Calculated properties

When Ge on Si's site next to S on O's site in alpha-quartz SiO2 (space group P3221) (charge +1, spin 1/2, about C1 symmetry, nucleus: Si with 3 O at 1.58 to 1.59 Å and 1 S at 2.18 Å, 2.18 Å from the atom with the most spin) is calculated with HSE06, the spin-up minus spin-down electron count in the atom's Voronoi cell is -0.002 electrons, the s contribution to the site's PAW-sphere spin magnetisation is -0.002 electrons, the p-projected spin magnetization within the atom's PAW sphere is -0.006 electrons and the integrated d spin density inside the atomic PAW sphere is -0.001 electrons.

When the aqueous cleavage of the Si-O bond of SiF3-OSiH3 (a cluster model of SiO2) by acid hydrolysis with H3O⁺ (no further explicit waters, etchant at 1 mol/L, associative path) is calculated with r2SCAN-D4/SMD//B3LYP-D4 (remark: this method missed its lab check; with so few waters the separated reactants lie too high, so the etchant seems too reactive), the free energy of TS1 (Si–O formation with H transfer) relative to the isolated reactants at 25 °C is 111.0 kJ/mol, the ΔG(separated reactants → intermediate adduct) at 25 °C is 69.3 kJ/mol, the G$_{rel}$ of transition state 2 (H transfer and Si–O bond rupture, 25 °C, zero at the isolated reactants) is 107.5 kJ/mol and the Gibbs free energy change from the separated reactants to the product complex at 25 °C is 51.6 kJ/mol.

When an O atom (bonded to 2 In and 1 Ga at 1.90 to 2.14 Å) in amorphous In-Ga mixed oxide with a molar In-to-Ga ratio of 1:1 (undefected host, quenched structure no. 6) is calculated with r2SCAN (remark: such values missed their lab check; a learned potential made the glass), the C_Q (e²qQ/h) of ¹⁷O is 5.96 MHz and the η (EFG) is 0.49.

When the reaction Ir(CH2CHCH2)3* → Ir(CH2CHCH2)2(CH2CHCH)* + H* on Ir(111) precovered with 1.9 CH2CHCH2 per nm² (1.61 nm² cell) is calculated with rev-vdW-DF2 (remark: this method missed its lab check on clean surfaces' barriers; the clean surface was searched harder than the layer; it binds differently on the clean surface), the transition-state energy relative to that on the clean surface, both referenced to the gas phase is 0.82 eV.

When near-interfacial O_i defect in an a-HfO$_{2}$/a-Al$_{2}$O$_{3}$ stack (0.9 Å into the amorphous Al$_{2}$O$_{3}$ from interface 2, bonded to 2 O in charge +2 and to 2 Al + 2 Hf in charge -2, E$_{F}$ at the VBM of amorphous HfO$_{2}$, vs. O$_{2}$ molecules) is calculated with HSE06 (remark: one site in one model; its depth differs with its charge; not checked against measurements), the ΔE$_{f}$, charge state +2 is -0.47 eV and the ΔE$_{f}$, charge state +1 is 0.68 eV.

When the band of the antisymmetric Mg-O stretch of O bonded to Hf and three Mg (one mode per cell) at the reacting site after the step O-H* + Hf(NMe2)4 → O-Hf(NMe2)3* + HNMe2 on MgO(111) surface carrying 13.1 bridging OH groups per nm² (cell area 0.9 nm²) is calculated with PBEsol (remark: not checked against measurements; the product may have lower forms; less sure, as it couples to atoms that were held), the IR band intensity per simulation cell (electric field along the surface normal) is 0.8 km/mol.

We ran r2SCAN with half a core hole on an O atom (of a hydroxyl; neighbours Ga at 1.88 Å (which has 4 O), Ga at 1.88 Å (4 O); H at 1.015 Å; 1.01 Å from the defect) at interstitial H (charge +1; as a hydroxyl; nearest metals Ga at 2.4 Å, Ga at 2.6 Å, Zn at 2.6 Å, Ga at 2.6 Å and Zn at 3.2 Å) in amorphous Ga-Zn oxide (Ga:Zn = 2:1) (1 eV broadening, energy scale calibrated to ZnO's measured peak) (remark: such values missed their lab check; a learned potential made the glass) and found that its O K-edge onset energy (σ = 0.25 Mb) is 534.61 eV, its O K-edge XAS intensity-weighted average energy (IWAE, 528–548 eV) is 540.59 eV, its O K-edge XAS peak position (1st of 2 peaks) is 538.3 eV and its energy of the 2nd of 2 peaks in the O K-edge XANES is 540.5 eV.

When an extra F atom at an interstitial site in a stack of amorphous HfO$_{2}$ between TiN(001) electrodes (9.1 Å from the electrode surface plane at interface 2, inside amorphous HfO$_{2}$, 8.6×10¹³ cm⁻²) is calculated with LAK (remark: one site in one model; the defect moves or rebonds away from this site; includes a wider rearrangement of the stack; only one void was searched; not checked against measurements), the ΔE$_{f}$ at the gate-electrode Fermi level, F$_{2}$ molecules as reference is -4.65 eV.

When the reaction H2 → H* + H* (dissociative adsorption) on pristine Al(111) surface (1.10 nm² surface cell) is calculated with rev-vdW-DF2//r2SCAN+rVV10 (remark: not checked against measurements), the precursor-state adsorption energy before reaction (negative = bound) is -0.04 eV and the reaction energy ΔE, separated reactants → product is 0.43 eV.

We ran rev-vdW-DF2 on MoOCl$_{4}$* dissociation to MoCl$_{4}$* + O* on Cl/Mo(321) with 7.2 Cl atoms/nm² (surface cell area 1.11 nm²) (remark: this method missed its lab check on clean surfaces' barriers; an adsorbed state may be short-lived; it may split as it lands; the layer rearranges into a higher form than its reference, and a lower one may exist; further bonds break past the saddle) and found that its forward barrier E$_{a}$,fwd, referenced to the adsorbed reactant is 0.05 eV.

We ran r2SCAN + T-matrix on H on N's site in BN (space group F-43m) (charge +1, 1 unpaired electron) (remark: not checked against measurements; the defect's scattering is probably a little low; a charged defect's resonance can depend on the cell's size; leaves out scattering by the defect's spin or reorientation) and found that its lowest resonance frequency in phonon scattering from the phase shifts, including broad resonances is 9.2 THz.

We ran r2SCAN+rVV10 on a gain peak (mostly the symmetric C-H stretch of CH3 bonded to Si) in the infrared difference spectrum (after less before, reacting groups only, field normal to the surface, 20 cm-1 line width) of the step N-H* + SiMe3(NMe2) → N-SiMe3* + HNMe2 on amorphous Si$_{3}$N$_{4}$ surface carrying 4.3 × 10¹⁴ NH$_{2}$/cm² and 4.3 × 10¹⁴ NH/cm² (cell area 1.2 nm²) (remark: not checked against measurements; one small patch, and a learned potential made the glass; the product may have lower forms) and found that its height-matched single-line IR intensity gained per simulation cell is 3.8 km/mol.

When the reaction Zn-O + H2 → Zn-H + H-O of one molecule with one Zn-O bond in Zn$_{2}$SiO$_{4}$ with an amorphous structure (at one 2.01 Å bond picked for a low product, with the attacked Zn bonded to 5 O, and the leaving O to 1 Si and 2 Zn at angles of 95° and 140° to the bond, at the transition state) is calculated with r2SCAN+rVV10 (remark: a learned potential made the glass; other bonds change too; reducing the cations instead may be far more favourable), the imaginary-mode wavenumber with the rest of the host held rigid is 518 cm⁻¹, the separation between the Zn under attack and the departing O is 2.60 angstrom, the Zn–H distance (attacked atom to the molecule's attacking atom) is 1.67 angstrom, the attacking hydrogen–transferred hydrogen separation is 0.99 angstrom and the interatomic distance between the departing O and the migrating H is 1.26 angstrom.

We ran HSE06 on a complex of a calcium substitutional on yttrium and a calcium substitutional on yttrium in bixbyite yttrium oxide (charge -1, spin 1/2, on the Y site with 6 O at a mean 2.28 Å and the Y site with 6 O at a mean 2.28 Å, about C1 symmetry, nucleus: Ca with 6 O at 2.30 to 2.49 Å, part of the defect, 2.49 Å from the atom with the most spin) (remark: this charge is never the stable one; the isotropic part lacks core polarization) and found that its isotropic hyperfine coupling constant a$_{iso}$ of ⁴³Ca is 1.43 MHz and its anisotropic ⁴³Ca hyperfine constant b (A∥ = a + 2b) is -0.24 MHz.

We ran transition-state theory with Eckart tunneling on r2SCAN-D4//ωB97X-D3(BJ) on the gas-phase oxidative addition TaHCp2 + HF → TaH2Cp2F (remark: the same calculation in ωB97M-V missed its lab check on rates; needs a change of spin, so may be far slower; overstated, as the saddle lies below the reactants; may be far slower at low pressure; a path in another spin may be far faster; strong spin-orbit coupling is left out) and found that its log10 k (k in cm³ molecule⁻¹ s⁻¹, 100 °C, singlet path, high-pressure limit) is -9.9, its log10 k (k in cm³ molecule⁻¹ s⁻¹, 200 °C, singlet path, high-pressure limit) is -10.6, its log10 k (k in cm³ molecule⁻¹ s⁻¹, 300 °C, singlet path, high-pressure limit) is -11.1 and its log10 k (k in cm³ molecule⁻¹ s⁻¹, 400 °C, singlet path, high-pressure limit) is -11.4.

We ran LAK on r2SCAN geometries on an O atom (bonded to 3 In and 1 Zn; 2.99 Å from the defect) at an O vacancy with one H 3.1 Å away (charge -1; as H on metal; the missing O was bonded to 3 In; the metals nearest to the vacant site are In at 1.5 Å, In at 2.1 Å, In at 2.4 Å, Zn at 2.4 Å and In at 3.6 Å) in amorphous In-Zn oxide (In:Zn = 2:1) (remark: such values missed their lab check; a learned potential made the glass; it may ionize in a larger cell; metals trap two of the electrons, and in HSE06 such forms are almost never as stable as charge +1; includes a lasting rearrangement of the glass) and found that its C_Q (e²qQ/h) of ¹⁷O is 2.10 MHz.

We ran ωB97M-V/SMD//B3LYP-D4 on the Si–O cleavage reaction Si(CH$_{3}$)(OH)$_{2}$–OSi(OH)$_{3}$ + HF + HCl in water (cluster model of low-k OSG) (1 M pre-complexed etchant, +3 explicit H2O, associative route) (remark: this method missed its lab check; the change with temperature is unreliable) and found that its Gibbs free energy barrier at 80 °C (largest rise from the reactants or any preceding minimum) is 53.9 kJ/mol and its per-bond log10 TST rate (rate in s⁻¹) for 1 M preassociated etchant at T = 80 °C is 4.9.

When Si-Si bond cleavage in SiF$_{3}$-SiH(SiH$_{3}$)$_{2}$ (a cluster model of silicon) by HF$_{2}$⁻ in aqueous solution (3 additional explicit water molecules, 1 M etchant, associative mechanism) is calculated with LC-ωPBE-D3(BJ)/SMD//B3LYP-D4 (remark: this method missed its lab check), the ΔG$_{RC}$ relative to isolated reactants (T = 25 °C) is 30.0 kJ/mol, the relative Gibbs energy of intermediate 1 (adduct, 25 °C, separated reactants = 0) is -19.7 kJ/mol, the ΔG(TS2, Si–F formation + H transfer) vs. separated reactants at 25 °C is 13.4 kJ/mol, the free energy of intermediate 2 (an adduct) with respect to the isolated reactants at 25 °C is -2.0 kJ/mol, the Gibbs energy of the third transition state relative to the separated reactants (Si-Si breaks and 2 H transfers, 25 °C) is 48.4 kJ/mol and the Gibbs free energy change from the separated reactants to the product complex at 25 °C is -124.8 kJ/mol.

When the adsorbed product of the step O-H* + In(acac)3 → O-In(acac)2* + Hacac on hydroxylated w-ZnO(0001) with a bridging OH coverage of 5.6 nm⁻² (adsorbate coverage of 0.92 per nm²) is calculated with r2SCAN on r2SCAN+rVV10 geometries (remark: the slab has an unscreened polarization field; the product may have lower forms), the change in vacuum level on adsorption (after minus before) is 0.60 eV.

We ran optB86b-vdW on a vertical stack of monolayer WSe$_{2}$ (top) and polar monolayer CuBiP$_{2}$Se$_{6}$ (bottom) (2×2/1×1 stacking, polar layer strained to match, polarization pointing toward WSe$_{2}$ on its Cu side) (remark: not checked against measurements) and found that its theoretical E$_{g}$ is 0.97 eV.

When MeOH adsorbed on fluorinated anatase TiO2(001), with 4.7 terminal F per nm² (adsorbed without dissociation, 0.78/nm²) is calculated with r2SCAN+rVV10 (remark: the real surface's reconstruction is left out), the shortest bond from adsorbate O to surface Ti is 2.06 angstrom, the shortest O-H···F hydrogen bond length, from adsorbate H to acceptor F is 1.92 angstrom, the largest change in carbon-oxygen bond length on adsorption is 0.023 angstrom, the largest change in oxygen-hydrogen bond length on adsorption is 0.019 angstrom and the largest change in carbon-hydrogen bond length on adsorption is -0.009 angstrom.

We ran PBEsol on cobalt aluminide (CoAl) (space group Pm$\bar{3}$m) (pulled along [100] under a steady isostatic pressure of 4 GPa, otherwise free to deform, stress and strain zeroed after pressurization) (remark: past the first instability in r2SCAN) and found that its σ$_{true}$ (tension, ε = 27.5%) is 24.5 GPa, its σ$_{true}$ (tension, ε = 30%) is 26.9 GPa, its σ$_{true}$ (tension, ε = 32.5%) is 29.7 GPa, its σ$_{true}$ (tension, ε = 35%) is 32.6 GPa, its σ$_{true}$ (tension, ε = 37.5%) is 35.5 GPa and its σ$_{true}$ (tension, ε = 40%) is 38.3 GPa.

When a free-standing 0.79 nm thick (001) film of W2N (space group I41/amd) (12 atomic layers, both faces W-terminated and cut 0.14 Å above the next N layer, 300 K, current along the more conductive in-plane <100> axis) is calculated with PBEsol on rescaled r2SCAN geometries (remark: not checked against measurements), the Sharvin conductance per unit width with E$_{F}$ shifted by -0.2 eV is 8.31 G₀/nm, the Sharvin conductance per unit width with E$_{F}$ shifted by -0.1 eV is 8.53 G₀/nm, the Sharvin conductance per unit width with E$_{F}$ shifted by +0.1 eV is 7.76 G₀/nm and the Sharvin conductance per unit width with E$_{F}$ shifted by +0.2 eV is 7.67 G₀/nm.

When interstitial H (charge +1; 2.8 Å into the GaN from the interface at the N face (000-1) of GaN; nearest its centre are H at 0.0 Å, N at 1.0 Å and Ga at 2.0 Å) in a stack of pseudomorphic Al$_{0.25}$Ga$_{0.75}$N layer on a GaN(0001) substrate is calculated with PBEsol on HSE06 geometries (remark: atoms' shifts narrowly missed their lab check; one small model of the interface; the alloy is an ordered stand-in), the average initial-state N 1s BE shift due to the defect for 4 atoms 3.3 Å from its center is 0.32 eV and the average initial-state Ga 2p BE shift due to the defect for 2 atoms 3.4 Å from its center is 0.33 eV.